Q: What does PET-MAD-S 1.6 (machine-learned potential) give for Na3AsS4 (space group I-43m)?
A: The ΔEf is -0.95 eV per atom.